First-principles data

YPd4Ga8 intermetallic (I4/mmm) / r²SCAN / heat of formation -0.56 eV/atom
Tl3YU2Se6 (C2/m) / HSE / calculated band gap 1.45 eV
HfZr4C5 (hafnium zirconium carbide) (I4/mmm) / r²SCAN / EFG tensor eigenvalue Vzz for Hf -3.35 ×10²¹ V/m² / ηQ(Hf) 0.00 / Hf NQCC (absolute value) 273 MHz / highest NQR transition frequency for Hf 58.5 MHz
Sr2CaGa2 intermetallic (R-3m) / r²SCAN / R(450 nm) 47 % / R(550 nm) 50 % / R(633 nm) 53 % / R(650 nm) 54 %
CuZn(OH)3Cl (P2_1/m) / r2SCAN+U+rVV10 / max. atomic-sphere spin moment ms 0.72 Bohr magnetons / energy by which the best altermagnetic configuration is favored over the best non-altermagnetic one -0.8 meV per magnetic atom
Tl3La2TmS6 (thallium lanthanum thulium sulfide) (C2/m) / r2SCAN+rVV10 / heat of formation -1.73 eV/atom
Tl3Mn2ZrSe6 (C2/m) / r2SCAN+rVV10 / EFG tensor eigenvalue Vzz for Mn -0.14 ×10²¹ V/m² / ηQ(Mn) 0.91 / Mn NQCC (absolute value) 1.14 MHz / highest NQR transition frequency for Mn 0.306 MHz / EFG tensor eigenvalue Vzz for Zr 0.90 ×10²¹ V/m² / ηQ(Zr) 0.49
C11H16O6 (P2_1) / r2SCAN+rVV10 / electron density-of-states effective mass 4.3 m_0 / effective density of states at the conduction band edge at 300 K 2.2e+20 cm⁻³ / energy separation between the two lowest conduction bands 0.20 eV / mh 6.5 m_0 / hole density-of-states effective mass 7.4 m_0 / effective density of states at the valence band edge at 300 K 5.1e+20 cm⁻³
Cs4ZnBi2 (C2221) / r2SCAN shifted to the HSE06 gap+SOC / refractive index n (λ → ∞) 2.66 / high-frequency dielectric constant ε∞ 7.08 / n(589 nm) 3.08 / long-wavelength birefringence 0.618 / optical birefringence at 589 nm 0.475 / absorption threshold for vertical transitions at α = 1 μm⁻¹ 1.21 eV
V3W6Mo intermetallic (P-1) / r²SCAN / mean atoms-in-molecules (AIM) charge on V 0.72 e / mean atoms-in-molecules (AIM) charge on W -0.36 e / mean atoms-in-molecules (AIM) charge on Mo 0.01 e
Rb2NaPaTe4 (P2/m) / r2SCAN+rVV10 / EFG tensor eigenvalue Vzz for Na 0.177 ×10²¹ V/m² / ηQ(Na) 0.55 / Na NQCC (absolute value) 0.446 MHz / highest NQR transition frequency for Na 0.234 MHz / EFG tensor eigenvalue Vzz for Pa -24.2 ×10²¹ V/m² / ηQ(Pa) 0.61
Co2MnO6 (P-1) / r2SCAN+U+rVV10 / Curie–Weiss θ 43 K